First-principles data

With r2SCAN+D3(BJ), we obtain for an As$_{\mathrm{Se}}$ center (site 5 of 8) in Ga$_{3}$AlSe$_{4}$ (P3m1) (1 in every 24 substituted) (remark: doubtful) a net spin moment of the cell of 0.125 μB and a largest spin moment on one atom of 0.035 μB.

Calculations on a neutral V$_{\mathrm{H}}$ center (site 1 of 3) in LiH$_{3}$NI (P2$_{1}$) (supercell of 24 atoms) with TASK yield a net spin moment of the cell of 1 μB.

With vdW-DF-cx, we obtain for a neutral Cu$_{\mathrm{i}}$ center in LaAuS$_{2}$ (Pbcm) (supercell of 32 atoms) (remark: doubtful) a net spin moment of the cell of 0.004 μB and a largest spin moment on one atom of 0.000 μB.

Calculations on a neutral V$_{\mathrm{O}}$ center (site 1 of 7) in CaCrP$_{2}$O$_{7}$ (P$\bar{1}$) (supercell of 44 atoms) with DFT (PBEsol) (remark: not the ground state) yield a net spin moment of the cell of 16 μB and a largest spin moment on one atom of 3.196 μB.

Calculations on a neutral V_O center (site 2 of 3) in triclinic B2CuO6Sn (P-1) (30-site supercell) with vdW-DF-cx yield a net spin moment of the cell of 1 μB and a largest spin moment on one atom of 0.415 μB.

Calculations on a Zn$_{\mathrm{Li}}$ center in lithium hexafluorotantalate (LiTaF$_{6}$) (R$\bar{3}$) (1 in every 4 substituted) with DFT (PBEsol) yield a net spin moment of the cell of 1 μB and a largest spin moment on one atom of 0.247 μB.

Calculations on Na substituting for Mg in Mg2InSbN4 (Pmn21) (1 in 16) with r2SCAN+rVV10 yield a net spin moment of the cell of 1 μB and a largest spin moment on one atom of 0.578 μB.

Calculations on a Fe$_{\mathrm{Co}}$ center in rutile-like cobalt dicyanamide (1 in every 4 substituted) with DFT-LDA yield a net spin moment of the cell of 3 μB and a largest spin moment on one atom of 0.862 μB.

With r2SCAN meta-GGA, we obtain for a N$_{\mathrm{O}}$ center (next to 2 Ti) in Ba$_{3}$Ti$_{2}$PbO$_{9}$ (P$\bar{3}$m1) (1 in every 18 substituted) a net spin moment of the cell of 1 μB and a largest spin moment on one atom of 0.580 μB.

Calculations on a neutral V$_{\mathrm{Co}}$ center in CoPd$_{6}$Zn (P4/mmm) (supercell of 32 atoms) with HSE06 hybrid DFT yield a net spin moment of the cell of 14.2 μB and a largest spin moment on one atom of 2.578 μB.

With r2SCAN+rVV10, we obtain for a Sn$_{\mathrm{Ga}}$ center in CrGaF$_{4}$ (C2/c) (1 in every 6 substituted) a net spin moment of the cell of 19 μB and a largest spin moment on one atom of 2.717 μB.

Calculations on a Pb$_{\mathrm{In}}$ center in Ni$_{3}$In (P6$_{3}$/mmc) (1 in every 6 substituted) with HSE06 hybrid DFT (remark: doubtful) yield a net spin moment of the cell of 11.37 μB.

With TM, we obtain for a Se$_{\mathrm{Ge}}$ center in spinel nickel germanate (1 in every 8 substituted) a net spin moment of the cell of 32 μB and a largest spin moment on one atom of 1.624 μB.

Calculations on a neutral Cu$_{\mathrm{i}}$ center in americium oxychloride (AmOCl) (P4/nmm) (supercell of 24 atoms) with DFT (PBEsol) yield a net spin moment of the cell of 49 μB and a largest spin moment on one atom of 5.401 μB.

With PBEsol+SOC, we obtain for a H$_{\mathrm{O}}$ center (4-fold site) in gadolinium niobate (GdNbO$_{4}$) (C2/c) (H doping level: 12.5%) a net spin moment of the cell of 12.91 μB, a largest spin moment on one atom of 6.677 μB and a largest orbital moment on one atom, in size of 0.091 μB.

Calculations on Te substituting for Ti in ilmenite NiTiO3 (R-3) (1 in 8) with PBEsol+U (remark: not the ground state) yield a net spin moment of the cell of 16 μB and a largest spin moment on one atom of 1.752 μB.

With r2SCAN+D3(BJ), we obtain for a neutral Ta$_{\mathrm{Sc}}$ center in scandium tantalate (ScTaO$_{4}$) (P2/m) (supercell of 24 atoms) a net spin moment of the cell of 2 μB and a largest spin moment on one atom of 0.368 μB.

Calculations on a Nb$_{\mathrm{Si}}$ center in CdI2-type silicon disulfide (Nb doping level: 11.1%) with MS2 yield a net spin moment of the cell of 1 μB and a largest spin moment on one atom of 0.553 μB.

With PBEsol+U, we obtain for Fe3Nb3SO11 (P1) (far pair) (remark: not the ground state) a net spin moment of the cell of 30 μB and a largest spin moment on one atom of 4.388 μB.

With DFT (PBEsol), we obtain for a Cu$_{\mathrm{Pd}}$ center in potassium hexafluoropalladate(IV) (K$_{2}$PdF$_{6}$) (P$\bar{3}$m1) (1 in every 6 substituted) a net spin moment of the cell of 1.018 μB and a largest spin moment on one atom of 0.609 μB.

With DFT-LDA, we obtain for an In$_{\mathrm{Sn}}$ center in MgGa$_{2}$SnN$_{4}$ (I$\bar{4}$2m) (1 in every 4 substituted) (remark: doubtful) a net spin moment of the cell of 0.335 μB and a largest spin moment on one atom of 0.029 μB.

With HSE06 hybrid DFT, we obtain for a P$_{\mathrm{Ge}}$ center (site 1 of 8) in SnGe$_{8}$Si$_{3}$ (P3m1) (1 in every 32 substituted) (remark: doubtful) a net spin moment of the cell of 0.000 μB and a largest spin moment on one atom of 0.000 μB.

Calculations on a neutral Sc$_{\mathrm{Te}}$ center (next to 3 Cu and 2 Sc) in CsSc$_{3}$Cu$_{2}$Te$_{6}$ (C2/m) (supercell of 36 atoms) with DFT-LDA (remark: doubtful) yield a net spin moment of the cell of 0.000 μB and a largest spin moment on one atom of 0.000 μB.

With r2SCAN meta-GGA, we obtain for a Fe$_{\mathrm{V}}$ center in D022 VPd$_{3}$ (1 in every 8 substituted) (remark: doubtful) a net spin moment of the cell of 12.23 μB.

With PBEsol+SOC, we obtain for a Pd$_{\mathrm{Si}}$ center in alpha-cristobalite silica (P4$_{1}$2$_{1}$2) (1 in every 8 substituted) a net spin moment of the cell of 1.954 μB, a largest spin moment on one atom of 0.712 μB and a largest orbital moment on one atom, in size of 0.144 μB.

With TASK, we obtain for a Nb$_{\mathrm{Mo}}$ center in calcium molybdate (CaMoO$_{4}$) (I4$_{1}$/amd) (1 in every 6 substituted) a net spin moment of the cell of 1 μB and a largest spin moment on one atom of 0.215 μB.

Calculations on a neutral H interstitial in Na2NiPbO4 (P2/m) (32-atom cell) with r2SCAN meta-GGA yield a net spin moment of the cell of 8.944 μB and a largest spin moment on one atom of 1.683 μB.

With HISS, we obtain for a neutral H$_{\mathrm{i}}$ center in USiS (P4/nmm) (supercell of 24 atoms) a net spin moment of the cell of 16.48 μB and a largest spin moment on one atom of 1.852 μB.

With r2SCAN+rVV10, we obtain for Ta substituting for In in CuInTe2 (I-42d) (1 in 8) a net spin moment of the cell of 2 μB and a largest spin moment on one atom of 1.266 μB.

With r2SCAN+rVV10, we obtain for Bi substituting for Pb in Pb2AlNbO6 (Fm-3m) (1 in 8) a net spin moment of the cell of 1 μB and a largest spin moment on one atom of 0.423 μB.

Calculations on a Na$_{\mathrm{Mg}}$ center (site 2 of 2) in magnesium orthovanadate (Mg$_{3}$V$_{2}$O$_{8}$) (Cmce) (1 in every 6 substituted) with DFT-LDA yield a net spin moment of the cell of 1 μB and a largest spin moment on one atom of 0.230 μB.

With r2SCAN+rVV10, we obtain for a Ni$_{\mathrm{Hg}}$ center in cinnabar-type mercuric oxide (1 in every 12 substituted) a net spin moment of the cell of 2 μB and a largest spin moment on one atom of 1.615 μB.